Calculated properties

compound, space group, case, experiment, theory, remark, CBM depth below vacuum [eV]
rhombohedral CsAcS2 (11-20), No. 160, 6.6 Å thick film, -, DFT-PBEsol, -, 1.80
rhombohedral AgGaTe2 (silver gallium telluride), No. 160, "(11-20) face, 11.1 Å thick film", -, DFT-HSE06, -, 4.40
tetragonal Na3BrI2 (110), No. 139, 6.3 Å thick film, -, BLYP, -, 2.07
GaAl4As5, I-4m2, "(100) surface, 6.0 Å film", -, DFT-r2SCAN, -, 4.93
monoclinic Sb2OSSe, No. 12, "freestanding sheet, 2L", -, mBEEF, -, 3.75
triclinic In2Te3 (diindium tritelluride), No. 1, "freestanding sheet, thickness 1 layer", -, OFR2, -, 4.21
monoclinic HfO2 (hafnium dioxide), No. 12, "(100) face, 7.7 Å thick film", HfO2 (phase not stated): electron affinity 2.7 eV, DFT-HSE06, -, 2.56
tetragonal ordered CdS0.2Se0.8 (100), No. 119, 8.5 Å thick film, -, SCAN+rVV10, -, 4.29
CaPb2Br6, -, sheet, -, N12, -, 3.63
CdI2 (cadmium(II) iodide), -, "mercury-on-cadmium substitution in a sheet, sublattice concentration 1/16", -, DFT-r2SCAN, -, 4.40
monoclinic Tl2Cu2HfSe4 (010), No. 12, 7.7 Å thick film, -, DFT-PBEsol, -, 4.14
monoclinic Ag5F3Br2 (100), No. 12, 5.1 Å thick film, -, DFT-r2SCAN, -, 4.74
trigonal CsScCdBr6 (11-20), No. 149, 7.0 Å thick film, -, DFT-HSE06, -, 3.27
monoclinic GaS (gallium(II) sulfide), No. 12, "freestanding sheet, 2L", -, HSE06+D3(BJ), -, 3.29
monoclinic ZnWO4 (zinc tungstate), No. 14, "(001) face, 10.3 Å thick film", -, DFT-r2SCAN, -, 4.88
Sc3NO3, P21/m, "(010) surface, 7.8 Å film", -, HLE16, -, 4.08
monoclinic Sb2Te5, No. 12, "freestanding sheet, 3L", -, rVV10, -, 4.58
monoclinic CaIrO4 (010), No. 14, 5.1 Å thick film, -, DFT-r2SCAN, -, 5.28
rhombohedral Mg3V2O8 (magnesium orthovanadate), No. 166, "(0001) face, 13.7 Å thick film", -, TASK, -, 5.20
trigonal Na3InCl6 (0001), -, 6.2 Å thick film, -, DFT-HSE06, -, 2.34
rhombohedral SrSnO3 (strontium stannate), No. 167, "(11-20) face, 8.6 Å thick film", -, DFT-HSE06, -, 4.12
tetragonal Ta2AlO6 (001), No. 136, 17.9 Å thick film, -, optB88-vdW, -, 4.50
RbCl2F, P4/mmm, "(110) surface, 8.4 Å film", -, DFT-HSE06, -, 3.01
monoclinic InSb5Te9, No. 8, "freestanding sheet, thickness 1 layer", -, HISS, doubtful, 4.53
PtSe2Br2, -, "neutral Se-on-Br antisite in a sheet, 20-atom cell", -, DFT-PBEsol, doubtful, 5.57
Cs2NaCrF6, Fm-3m, "(110) surface, 9.2 Å film", -, DFT-PBEsol, -, 2.65
CsIBr2, R-3m, "(10-10) surface, 3.7 Å film", -, DFT (LDA), doubtful: a label or description may not fit the structure that was computed, 4.02
orthorhombic CaThBr6, No. 51, "freestanding sheet, thickness 1 layer", -, HSEsol+SOC, doubtful: a label or description may not fit the structure that was computed, 4.00
tetragonal K2NiO2 (110), No. 139, 8.3 Å thick film, -, DFT-HSE06, -, 1.33
monoclinic NbTeI3, No. 13, "freestanding sheet, 2L", -, vdW-DF3-opt1, -, 4.74
rhombohedral BaNiF6 (barium hexafluoronickelate(IV)), No. 166, "(11-20) face, 7.3 Å thick film", -, SG4, -, 6.75
monoclinic KAuS3 (001), No. 15, 13.8 Å thick film, -, DFT-PBEsol, -, 3.23